| crystal | symmetry | case | functional | maximum first-shell N–neighbour separation r_max [Å] | strain perpendicular to the (010) plane [%] |
|---|---|---|---|---|---|
| In5Sc3N8 | Cmm2 | -1.5% biaxial strain in the (010) plane | DFT (PBEsol) | 2.164 | 1.407 |